Crystal, Space group, System, Method, Remark, Result
the reaction Al(dmap)Cl2* → AlCl2* + dmap* on Al/Ni-terminated NiAl(110), -, dmap: 1-dimethylamino-2-propoxide, harmonic transition-state theory on r2SCAN+rVV10//rev-vdW-DF2, the same calculation in rev-vdW-DF2 missed its lab check on barriers; an adsorbate has partly split; DFT didn't follow the whole path, log10 of the rate constant of the forward reaction in s⁻¹ at 200 °C -0.1; log10 of the rate constant of the forward reaction in s⁻¹ at 300 °C 2.2; log10 of the rate constant of the forward reaction in s⁻¹ at 400 °C 3.9
α-AlF3(01-12) at its fivefold-coordinated site, -, "top Al atom (originally bonded to 5 F) carrying 2 Cl (the surface has 2 F fewer), 1.92 nm² surface cell", r2SCAN+rVV10, a state may be metastable, Bader net atomic charge (NAC) of Al 2.61 e; total ligand charge by Bader partitioning -1.59 e; outward movement of the Al atom 0.15 angstrom; shortest surface bond of the Al atom 1.77 angstrom; number of surface atoms still bonded to the Al atom 4
NbCl5 on hydroxylated α-Al2O3(0001) with 15.3 bridging OH per nm², -, associative (non-dissociative) adsorption at 0.73 nm⁻², RPBE-D3//r2SCAN+rVV10, not checked against measurements; a bond of the surface opens, "E_slab+ads − E_slab − E_ads,free -1.14 eV"
alpha-quartz SiO2, -, "P atom occupying an O lattice site, charge +1, spin 1, about C1 symmetry, nucleus: Si with 3 O at 1.58 to 1.60 Å and 1 P at 2.21 Å, 2.21 Å from the atom with the most spin", r2SCAN on HSE06 geometries, the ground state is unsure, N↑ − N↓ in the atom's Voronoi cell 0.041 electrons
shorted MIM capacitor with a wurtzite Al0.67Sc0.33N(0001) dielectric and Al(111) electrodes, -, "8 cation planes thick, ordered alloy with zigzag chains of the rarer cation, fcc Al strained to fit the film, abrupt single-domain model, with 1/3 F added for each outermost cation at its top interface, polarized away from the top interface", PBEsol on r2SCAN+rVV10 geometries, the same calculation in HSE06 missed its lab check; an electrode reconstructed, electron injection barrier at the electrode from which the polarization points away 1.37 eV; electron Schottky barrier height with polarization pointing toward the interface 0.74 eV; depth of the valence-band maximum below the electrode Fermi level (P away from the interface) 1.26 eV; hole injection barrier at the electrode to which the polarization points 1.90 eV
"Si0.5Ge0.5(100)-(2×1) with one H per dimer atom, after substituting Cl for 4.9 H per nm²", -, 1.23 nm² surface cell, r2SCAN+rVV10, from a provisional projection; one random arrangement of the alloy, average Cl–Si ICOHP of added Cl bonded to 1 Si -7.27 eV; average Cl–Si ICOBI of added Cl atoms coordinated to 1 Si 0.92
gas-phase dissociative electron attachment e⁻ + Ni(CNMe) → Ni + CNMe⁻ (as loosely held pieces), -, CNMe: methyl isocyanide, PBE0-D3(BJ)//ωB97X-D3(BJ), not checked against measurements; the double hybrid and the other functionals disagree, 0 K thermochemical limit for the reaction 1.64 eV
reaction Mo((CH3)3CN)2(N(CH3)2)2* → Mo((CH3)3CN)(N(CH3)2)2* + (CH3)3CN* on Mo(110) precovered with 9.1 NH per nm², -, surface cell area 1.75 nm², r2SCAN+rVV10//rev-vdW-DF2, "the same calculation in rev-vdW-DF2 missed its lab check on clean surfaces' barriers; it may split as it lands; the layer rearranges into a higher form than its reference, and a lower one may exist", activation energy from the adsorbed reactant 0.93 eV
InGaZnO4, P2/m, "vacancy of Ga next to interstitial H, with its cations ordered, net spin 1 μB at charge +1 and 0 μB at charge 0", HSE06, "one charge is never the lowest (negative U); the carrier changes its orbital on the way; such barriers missed their lab check, and real ones can be far lower", "classical e⁻ capture barrier (CCD curve crossing, q_initial = +1) 0.00 eV; E_b (Marcus), electron capture, q = +1 0.01 eV; hole capture barrier from Marcus theory (initial charge state 0) 0.00 eV"
"clean Si(001)-2×1, with its top two layers of Ge", -, "neutral C atom on Si's site, 2.36 nm² cell", r2SCAN+rVV10, -, mean length of the C atom's bonds to the host (in the third atomic layer (between the dimer rows)) 2.04 Å; mean length of the C atom's bonds to the host (in the third atomic layer (under a dimer row)) 1.99 Å; mean length of the C atom's bonds to the host (in the fourth atomic layer (between the dimer rows)) 2.01 Å; mean length of the C atom's bonds to the host (in the fourth atomic layer (under a dimer row)) 1.98 Å; mean C-host bond distance (C in the 6th atomic layer) 2.01 angstrom; mean length of the C atom's bonds to the host (in the ninth atomic layer) 2.01 Å
an O vacancy with added 2 F near the interface of amorphous SiO2 on amorphous InGaZnO4, -, 3.1 Å into the amorphous InGaZnO4 from interface 2, r²SCAN, one site in one model; a lower structure may be missing; not checked against measurements, "energy required to remove 2 F as free atoms, with E_F at the VBM of amorphous InGaZnO4 6.84 eV; energy released on binding 2 free F atoms, for E_F at mid-gap of amorphous InGaZnO4 8.35 eV"
Ti-for-Si substitution at the (101) twin interface in TiSi2 with the C54 structure, -, "one antisite atom per 0.80 nm², with a the shortest axis and c the longest", r²SCAN, not checked against measurements; the host has moments that may be an artifact, "E_seg(free surface) − E_seg(interface) per antisite atom in the Rice-Wang model, with E_seg negative if bound and the most stable site on either fracture surface -0.79 eV; change in W_sep per unit area, antisite at its most stable site on whichever fracture surface it prefers -0.16 J/m²; fracture-surface segregation energy of an antisite atom in TiSi2, from a bulk substitutional site to its most stable site on either fracture surface, negative if bound -1.47 eV"